Calculated properties

With v2-sregTM, we obtain for Ag substituting for Pt in 1T-PtSe2 in P-3m1 (1 in 9) a density of states within about 0.4 eV of the Fermi energy of 0.269 states/eV per atom.

With mBEEF, we obtain for a V_Ni^0 center in TiRuNiAl intermetallic in F-43m, no. 216 (pure-element reservoirs, 32-atom supercell) (remark: doubtful: it includes the strain energy of another functional's geometry) a formation enthalpy of 1.64 eV.

Calculations on O substituting for N (next to 4 V and 2 W) in V2W2CN3 in Fmm2 (1 in 9) with LDA (remark: doubtful: it includes the strain energy of another functional's geometry) yield a substitutional energy of -0.30 eV.

With WC, we obtain for the (100) facet of Rh2InSn intermetallic in I4/mmm, no. 139 (4.4 Å thick film) a work function Φ of 4.39 eV.

Calculations on a neutral Sc vacancy (site 2 of 2) in Sc2S in P63mc (24-atom cell) with r2SCAN yield a density of states within about 0.4 eV of the Fermi energy of 0.879 states/eV per atom.

With PBEsol, we obtain for Ga8Al4AsPSb10 in Cm a formation energy of -0.13 eV per atom.

Calculations on an atomically thin sheet of ScTeI in P3m1, no. 156 (1 layer thick) with LDA (remark: doubtful) yield an electron affinity χ of 4.08 eV.

With HISS, we obtain for Cd2Mg2Se3Te in R3m, no. 160 a theoretical largest energy gap near the Fermi level of 1.702 eV and a theoretical gap between the highest occupied and lowest unoccupied levels of 1.702 eV.